First-principles data

DFT (PBEsol) run on Li3SbNi2O6 (C2/m, No. 12), neutral lithium antisite on the nickel site (Li_Ni), 36-atom cell finished: net magnetic moment of the simulation cell (spin only) = 9 Bohr magnetons, max. atomic spin moment m_s = 1.480 Bohr magnetons